bare Si(100), with buckled dimers (p(2×2)), one impact of a neutral 25 eV F atom, incident along the normal, aimed at a point 0.1 Å from the highest Si atom, on a line that passes 0.10 Å from Si at the top and 1.82 Å from Si 1.4 Å below the top, slab at 0 K, at the moment of the greatest force on the projectile by r2SCAN molecular dynamics (remark: the pseudopotentials make the closest collision's repulsion too low; one trajectory, not a mean) → projectile–nearest Si distance 1.03 Å, instantaneous projectile kinetic energy 2.53 eV